Simulation summary

Q: What does r2SCAN meta-GGA give for the Si-O pair (Si on Cu's site and interstitial O) in Cu (Fm-3m) (108-site supercell, 3.28 Å apart, sharing 3 host neighbours, O beside 6 Cu)?
A: The change in total relaxation volume on association of the two defects is -0.1 Å^3, the greatest distance moved by a host atom is 0.21 Å, the Si Bader charge is 0.09 e, the d_min(Si-Cu) is 2.46 Å, the off-center displacement of Si is 0.12 Å and the O Bader charge is -1.15 e.

Task: estimate the r2SCAN meta-GGA result for the defect pair of interstitial hydrogen and off-center fluorine substituting for aluminum in cubic Al (No. 225) (2.66 Å pair in a 108-site cell, first shells of 3 Al for F and 4 Al for H, 1 host atom common to both).
Answer: change in total relaxation volume on association of the two defects 1.2 Å^3, greatest distance moved by a host atom 0.32 Å, F Bader charge -1.04 e, d_min(F-Al) 1.90 Å, off-center displacement of F 1.65 Å and H Bader charge -1.13 e